{"formula": "transition state 1 of aqueous Ge-Si bond cleavage in GeH(SiH3)(OH)-SiH3, modelling SiGe, by OH⁻ as the attacking anion with N(CH3)4⁺ as the cation", "case": "3 further explicit waters, etchant at 1 mol/L, its parts already together, direct path with no adduct; at this point: Ge-O forms and Ge-Si breaks", "xc": "ωB97M-V/SMD//B3LYP-D4", "WBI(Ge–Si_leaving)": 0.10, "intrinsic atomic orbital (IAO) charge on the Ge center [e]": 0.98, "net atomic charge of the leaving Si from IAO population analysis [e]": -0.29, "Wiberg bond index of the forming Ge–O bond": 0.69}
{"formula": "first TS on the Ge–Si cleavage pathway for water attack on the SiGe model cluster Ge(SiH3)(OH)F-SiH3 in aqueous solution", "case": "3 further explicit waters, in pure water, associative path; at this point: Ge-O forms and 2 H transfers", "xc": "ωB97M-V/SMD//B3LYP-D4", "WBI(Ge–Si_leaving)": 0.94, "intrinsic atomic orbital (IAO) charge on the Ge center [e]": 0.89, "net atomic charge of the leaving Si from IAO population analysis [e]": 0.41, "Wiberg bond index of the forming Ge–O bond": 0.50}
{"formula": "transition state for acid hydrolysis of the Ge-Si bond of Ge(SiH3)2(OH)-SiH3 (a SiGe cluster model) by H3O⁺ in water", "case": "3 further explicit waters, etchant at 1 mol/L, direct path with no adduct; at this point: Ge-O forms, Ge-Si breaks and H transfer", "xc": "ωB97M-V/SMD//B3LYP-D4", "WBI(Ge–Si_leaving)": 0.12, "intrinsic atomic orbital (IAO) charge on the Ge center [e]": 0.74, "net atomic charge of the leaving Si from IAO population analysis [e]": -0.11, "Wiberg bond index of the forming Ge–O bond": 0.62}
{"formula": "the first intermediate in the aqueous cleavage of the Ge-Si bond of Ge(OH)3-SiH3 (a cluster model of SiGe) by water (helped by NH3)", "case": "3 further explicit waters, etchant at 1 mol/L, associative path; at this point: adduct", "xc": "ωB97M-V/SMD//B3LYP-D4", "WBI(Ge–Si_leaving)": 0.90, "intrinsic atomic orbital (IAO) charge on the Ge center [e]": 1.31, "net atomic charge of the leaving Si from IAO population analysis [e]": 0.36}